According to r2SCAN, a neutral Co vacancy (site 3 of 3) in La2Co3NiSi4 (P-4m2) (30-atom cell) has a mean outward shift of the defect site's first shell of neighbours of -0.036 Å and a largest shift of a host atom of 0.074 Å.
At the PBEsol level, a neutral missing Pd atom in tetragonal Fe1 Pd4 Pt4 (#139) (27-atom cell) shows a mean outward shift of the defect site's first shell of neighbours of -0.043 Å and a largest shift of a host atom of 0.069 Å.
According to r2SCAN, a neutral missing C atom in rhombohedral Al1 C1 Ti2 (#166) (28-atom cell) has a mean outward shift of the defect site's first shell of neighbours of 0.063 Å and a largest shift of a host atom of 0.063 Å.
At the r2SCAN level, a neutral Co vacancy (next to 4 Ga and 4 Mn) in MnCo3Ga2 (P-3m1) (36-atom cell) (remark: doubtful) shows a mean outward shift of the defect site's first shell of neighbours of -0.076 Å and a largest shift of a host atom of 0.136 Å.
At the r2SCAN level, a neutral missing N atom (site 2 of 2) in monoclinic N3 Zr4 (#12) (42-atom cell) shows a mean outward shift of the defect site's first shell of neighbours of 0.044 Å and a largest shift of a host atom of 0.083 Å.
At the r2SCAN level, a neutral missing Ag atom in tetragonal Ag2 Mo5 (#139) (35-atom cell) shows a mean outward shift of the defect site's first shell of neighbours of -0.111 Å and a largest shift of a host atom of 0.354 Å.
At the r2SCAN level, a neutral missing Al atom in orthorhombic Al2 Cu1 Ni3 (#65) (36-atom cell) shows a mean outward shift of the defect site's first shell of neighbours of -0.035 Å and a largest shift of a host atom of 0.212 Å.
According to r2SCAN, a neutral missing In atom (site 1 of 7) in triclinic As1 In7 N6 (#1) (28-atom cell) has a mean outward shift of the defect site's first shell of neighbours of -0.296 Å and a largest shift of a host atom of 2.226 Å.
At the r2SCAN level, a neutral missing Cd atom (site 5 of 7) in rhombohedral Cd7 S1 Te6 (#160) (42-atom cell) shows a mean outward shift of the defect site's first shell of neighbours of -0.206 Å and a largest shift of a host atom of 0.246 Å.
At the r2SCAN level, a neutral Si vacancy (site 5 of 6) in TiPt3Si6 (P3m1) (30-atom cell) shows a mean outward shift of the defect site's first shell of neighbours of 0.022 Å and a largest shift of a host atom of 0.051 Å.
At the r2SCAN level, a neutral Sr vacancy in SrPd2Bi (R-3m) (32-atom cell) shows a mean outward shift of the defect site's first shell of neighbours of -0.056 Å and a largest shift of a host atom of 0.328 Å.
According to r2SCAN, a neutral missing Cr atom in tetragonal Ag3 Cr1 S4 (#121) (32-atom cell) has a mean outward shift of the defect site's first shell of neighbours of -0.185 Å and a largest shift of a host atom of 0.374 Å.
At the r2SCAN level, a neutral Zn-on-Au antisite defect in monoclinic Au2 Ir1 Zn5 (#12) (32-atom cell) shows a mean outward shift of the defect site's first shell of neighbours of -0.029 Å and a largest shift of a host atom of 0.106 Å.
At the PBEsol level, a neutral Co-on-Ru antisite defect in cubic Co1 Mn1 Ru1 Sn1 (#216) (32-atom cell) shows a mean outward shift of the defect site's first shell of neighbours of -0.048 Å and a largest shift of a host atom of 0.066 Å.
According to PBEsol, a neutral missing Ge atom (next to 10 Co) in trigonal Co6 Ge4 Ni1 (#156) (33-atom cell) has a mean outward shift of the defect site's first shell of neighbours of -0.118 Å and a largest shift of a host atom of 1.195 Å.
According to r2SCAN, a neutral missing P atom (site 1 of 7) in rhombohedral Al2 Ga4 In1 P7 (#160) (42-atom cell) has a mean outward shift of the defect site's first shell of neighbours of -0.217 Å and a largest shift of a host atom of 0.752 Å.
According to r2SCAN, a neutral Sb-on-Ga antisite defect in orthorhombic Ga2 Hf5 Sb1 (#69) (32-atom cell) has a mean outward shift of the defect site's first shell of neighbours of 0.070 Å and a largest shift of a host atom of 0.136 Å.
According to HSE06, a neutral O vacancy (next to 2 Ge and 1 Ti) in TiGeO4 (P21212) (24-atom cell) has a mean outward shift of the defect site's first shell of neighbours of -0.061 Å and a largest shift of a host atom of 0.505 Å.
At the r2SCAN level, a neutral P-on-Ga antisite defect (site 1 of 4) in rhombohedral Ga4 In3 P7 (#160) (42-atom cell) shows a mean outward shift of the defect site's first shell of neighbours of 0.047 Å and a largest shift of a host atom of 0.164 Å.
At the r2SCAN level, a neutral missing Ga atom (site 2 of 5) in trigonal Al1 As1 Ga5 Sb5 (#156) (36-atom cell) shows a mean outward shift of the defect site's first shell of neighbours of -0.293 Å and a largest shift of a host atom of 0.324 Å.
At the r2SCAN level, a neutral missing Ni atom (site 1 of 3) in tetragonal Ir1 La2 Ni4 Sb3 (#115) (30-atom cell) shows a mean outward shift of the defect site's first shell of neighbours of -0.048 Å and a largest shift of a host atom of 0.093 Å.
At the r2SCAN level, a neutral missing Sr atom in trigonal In1 P1 Sr1 (#156) (27-atom cell) shows a mean outward shift of the defect site's first shell of neighbours of 0.062 Å and a largest shift of a host atom of 0.097 Å.
According to HSE06+D3, a neutral missing S atom (site 3 of 5) in trigonal Ga8 S5 Se3 (#156) (48-atom cell) has a mean outward shift of the defect site's first shell of neighbours of -0.258 Å and a largest shift of a host atom of 0.259 Å.
According to r2SCAN, a neutral Sc vacancy (site 2 of 2) in Sc2SbS (R3m) (28-atom cell) has a mean outward shift of the defect site's first shell of neighbours of 0.091 Å and a largest shift of a host atom of 0.093 Å.
At the r2SCAN level, a neutral Sc-on-In antisite defect (site 3 of 3) in orthorhombic In3 N8 Sc5 (#65) (32-atom cell) shows a mean outward shift of the defect site's first shell of neighbours of -0.048 Å and a largest shift of a host atom of 0.079 Å.
According to r2SCAN, a neutral missing Si atom in cubic Ca3 O1 Si1 (#221) (40-atom cell) has a mean outward shift of the defect site's first shell of neighbours of 0.071 Å and a largest shift of a host atom of 0.071 Å.
According to r2SCAN, a neutral missing Ga atom (site 8 of 8) in monoclinic Ga8 In2 P5 Sb5 (#8) (40-atom cell) has a mean outward shift of the defect site's first shell of neighbours of -0.476 Å and a largest shift of a host atom of 1.903 Å.
At the r2SCAN level, a neutral Zn-on-Cu antisite defect (4-fold site) in tetragonal Al4 Cu3 La2 Zn1 (#115) (30-atom cell) shows a mean outward shift of the defect site's first shell of neighbours of 0.069 Å and a largest shift of a host atom of 0.070 Å.
According to r2SCAN, a neutral missing Te atom in trigonal N2 Te1 Zr2 (#164) (30-atom cell) has a mean outward shift of the defect site's first shell of neighbours of 0.006 Å and a largest shift of a host atom of 0.075 Å.
According to r2SCAN, a neutral missing Ta atom in tetragonal Ru6 Ta1 W1 (#123) (32-atom cell) has a mean outward shift of the defect site's first shell of neighbours of -0.060 Å and a largest shift of a host atom of 0.152 Å.
At the r2SCAN level, a neutral missing As atom (site 1 of 2) in monoclinic As3 In6 P2 Sb1 (#10) (24-atom cell) shows a mean outward shift of the defect site's first shell of neighbours of 0.099 Å and a largest shift of a host atom of 0.126 Å.
According to r2SCAN, a neutral missing Rh atom in monoclinic Cu1 Li2 O4 Rh1 (#10) (32-atom cell) has a mean outward shift of the defect site's first shell of neighbours of 0.235 Å and a largest shift of a host atom of 0.508 Å.